Calculated properties

At the DD-r²SCAN level, the vacancy-chlorine pair (V_C–Cl_C) in 4H-SiC (both defect sites at hexagonal (h) C positions, net magnetization 0 μB in charge state +1 and 1 μB in charge state 0) (remark: the carrier changes its orbital on the way; from an extrapolated curve; such barriers missed their lab check, and real ones can be far lower) shows a classical electron-capture energy barrier from the crossing of the configuration-coordinate curves, initial charge +1 of 0.03 eV.

At the DFT (r2SCAN) level, Pd on Hf's site in monoclinic HfO2 (P21/c) (net spin 1 μB at charge -1 and 0 μB at charge -2, in a metastable form at charge -1) (remark: a lower electronic state was found; the carrier changes its orbital on the way; the host also self-traps holes; from an extrapolated curve; such barriers missed their lab check, and real ones can be far lower) shows an Eb,p (classical, CC diagram, q = -2 before capture) of 0.07 eV.

At the DD-r²SCAN level, interstitial Rh in α-Al2O3 (R-3c) (net spin 1 μB at charge +2 and 2 μB at charge +1) (remark: such barriers missed their lab check, and real ones can be far lower) shows a classical electron-capture energy barrier from the crossing of the configuration-coordinate curves, initial charge +2 of 1.70 eV, a ΔEb for e⁻ capture (Marcus), initial charge state +2 of 1.93 eV and an Eb (Marcus), hole capture, q = +1 of 1.38 eV.

At the HISS level, nitrogen-site selenium in beta-Si3N4 (on N bonded to 3 Si at 1.73 Å on average, magnetization 1 μB per cell at charge 0 and 0 μB per cell at charge -1) (remark: one charge is never the lowest (negative U); from an extrapolated curve; such barriers missed their lab check, and real ones can be far lower) shows an Eb,p (classical, CC diagram, q = -1 before capture) of 2.21 eV.

At the HISS level, P on O's site in alpha-quartz SiO2 (P3221) (net spin 1 μB at charge 0 and 0 μB at charge -1) (remark: such barriers missed their lab check, and real ones can be far lower) shows a classical electron-capture energy barrier from the crossing of the configuration-coordinate curves, initial charge 0 of 1.27 eV and a ΔEb for e⁻ capture (Marcus), initial charge state 0 of 1.20 eV.

At the hybrid DFT (HSE06) level, the vacancy-carbon pair (V_Ge–C_Ge) in Ge (spin state with total moment 2 μB for defect charge -2 and 1 μB for defect charge -3) (remark: the spin is unsure; less sure for a partly filled level; depends on the cell's size; from an extrapolated curve; such barriers missed their lab check, and real ones can be far lower) shows a classical electron-capture energy barrier from the crossing of the configuration-coordinate curves, initial charge -2 of 0.04 eV.

At the DFT (r2SCAN) level, a ruthenium interstitial defect in GaN (overall spin moment 1 μB when the defect charge is +1, 0 μB when it is 0, metastable arrangement when it is 0) (remark: one charge is never the lowest (negative U); one charge would lose its carrier to a band; such barriers missed their lab check, and real ones can be far lower) shows a classical electron-capture energy barrier from the crossing of the configuration-coordinate curves, initial charge +1 of 0.42 eV.

According to hybrid DFT (HSE06), oxygen-site arsenic in monoclinic Ga2O3 (on O bonded to 4 Ga at 2.01 Å on average, magnetization 0 μB per cell at charge +5 and 1 μB per cell at charge +4) (remark: it has rearranged away from the named sites; the same atoms are lower as another defect; one charge is never the lowest (negative U); an unsure charge correction; the carrier changes its orbital on the way; the host also self-traps holes; such barriers missed their lab check, and real ones can be far lower) has an Eb,p (classical, CC diagram, q = +4 before capture) of 0.04 eV.